DFT results

At the r2SCAN meta-GGA level, Ba2PtZn2 in No. 12 shows a 5d-projected local density of states at the Fermi level per eV per barium atom of 0.78, a 5d-projected local density of states at the Fermi level per eV per platinum atom of 0.13 and a 3d-projected local density of states at the Fermi level per eV per zinc atom of 0.005.

According to r2SCAN meta-GGA, CdInO(AsO4) in No. 15 has a Bader volume averaged over Cd sites of 15.7 Å3, a Bader volume averaged over In sites of 11.6 Å3, a Bader volume averaged over As sites of 7.8 Å3 and a Bader volume averaged over O sites of 14.4 Å3.